DFT results

We ran PBEsol on HfO2: the (−111) surface of monoclinic HfO2 with 3 O and 2 H added, structure c7dbaf and found that its energy relative to the starting structure is 0.51 eV.